First-principles data

HSE06 predicts that CsNaVF2Br4 in #119 has a volume of 30.5 Å³/atom.
HSE06+D3 predicts that Bi4SeSTe4 in #12 (C2/m chemical order, 100% hetero-pairs) has an energy relative to the Pm order of 0.073 meV/atom.
r²SCAN gives In3AlNAs3 in #156 ((0001) biaxial strain, ε_∥ = +2.4%, ε_⊥ = 0) an energy relative to the unstrained cell of 13.17 meV/atom and a mean in-plane stress, positive in tension of 3.518 GPa.
MS-PBEl gives the Sc-Co-Ag compound Sc3Co2Ag3 in #189 an energy of formation of -0.23 eV/atom.